Computed values

| formula | case | method | remark | local moment on the Pd atom (charge -1, in its PAW sphere) [μB] | local moment on the Pd atom (charge -2, in its PAW sphere) [μB] |
|---|---|---|---|---|---|
| cubic Sc2O3 | Pd substituting for Sc (Pd_Sc), at the 8a Wyckoff position with 6 O nearest neighbours, average distance 2.12 Å | r²SCAN | the spin is unsure | 1.35 | 0.79 |